Simulation summary

formula; system; theory; remark; net Rh GPC at 100 °C [atoms/nm²]; net Rh GPC at 200 °C [atoms/nm²]; net Rh GPC at 300 °C [atoms/nm²]; net Rh GPC at 400 °C [atoms/nm²]
Rh(EtCp)(COD)/purge/(CH3)2NNH2/purge recipe for thermal ALD of Rh on Rh(111); doses: 10 Pa for 2 s then 100 Pa for 10 s, with 5 s purges, cod: 1,5-cyclooctadiene; a mean-field microkinetic model on RPBE//rev-vdW-DF2 (worse than guessing on published processes); "this model missed its lab check; the model has no sink for the precursor's carbon, so any that stays limits growth; no growth of Rh; that may be false, as this functional puts deposition too far uphill"; 0.00; 0.00; 0.00; 0.00